Computed values

CuAu-ordered InGaSb2 (P-4m2) by MS2 (remark: doubtful: it includes the strain energy of another functional's geometry) → E − E(P3m1) -6.67 meV per atom
Cd1 S2 Zn1 (R3m, rhombohedral) by rSCAN (remark: doubtful: it includes the strain energy of another functional's geometry) → E − E(P3m1) -0.49 meV per atom
wurtzite SiGe (P6₃mc, hexagonal) by PBEsol → E − E(P3m1) 12.15 meV per atom
6H-SiC (P63mc) by GFN1-xTB (tight binding) → E − E(P3m1) -4.71 meV per atom
In1 N2 Sc1 (I4̄2d, tetragonal) by LDA (remark: doubtful: it includes the strain energy of another functional's geometry) → E − E(P3m1) 26.57 meV per atom
Cd2 Se1 Te1 (R3m, rhombohedral) by LDA (remark: doubtful: it includes the strain energy of another functional's geometry) → E − E(P3m1) -2.87 meV per atom
CuAu-I ordered InGaAs₂ (P4̄m2, tetragonal) by LDA (VWN) (remark: doubtful: it includes the strain energy of another functional's geometry) → E − E(P3m1) -20.70 meV per atom
N2 Nb1 Zr1 (I4₁/amd, tetragonal) by rSCAN (remark: doubtful: it includes the strain energy of another functional's geometry) → E − E(P3m1) -412.4 meV per atom
NaSbTe2 (P4/mmm) by PBE (remark: doubtful: it includes the strain energy of another functional's geometry) → E − E(P3m1) -6.10 meV per atom
3R-copper aluminum dioxide by AM05 → E − E(P3m1) -470.1 meV per atom
Mg1 O3 Zn2 (P6₃mc, hexagonal) by LDA (remark: doubtful: it includes the strain energy of another functional's geometry) → E − E(P3m1) -0.10 meV per atom
4H-zinc monosulfide by PBEsol (remark: doubtful: it includes the strain energy of another functional's geometry) → E − E(P3m1) 0.82 meV per atom
Mg3 O4 Zn1 (Pm3̄m, cubic) by PBEsol (remark: doubtful: it includes the strain energy of another functional's geometry) → E − E(P3m1) -78.78 meV per atom
Cu1 In1 (Pm3̄m, cubic) by MACE-MPA-0 (machine-learned potential) → E − E(P3m1) -65.23 meV per atom
Zn2SSe (R3m) by r2SCAN → E − E(P3m1) -0.72 meV per atom
S3 Sn1 Zn1 (P3m1, trigonal), started as Cm by PBE+D3(BJ) → E − E(P3m1) 0.00 meV per atom